LAK with a full core hole on r2SCAN geometries predicts that an O atom (neighbours In at 2.08 Å (which has 4 O), In at 2.10 Å (6 O), In at 2.11 Å (5 O), In at 2.23 Å (6 O); 2.82 Å from the defect) at an O vacancy (charge +2; the missing O was bonded to 4 In; nearest metals In at 2.4 Å, In at 2.6 Å, In at 2.6 Å, In at 2.7 Å and Ga at 3.8 Å) in amorphous 3:2:1 indium-gallium-zinc oxide (remark: such values missed their lab check; a learned potential made the glass) has an oxygen K-edge absorption threshold shift ΔE relative to the same atom in the absence of the defect of -0.12 eV and a shift in the center of gravity of the O K-edge absorption relative to the same atom without the defect of -0.03 eV.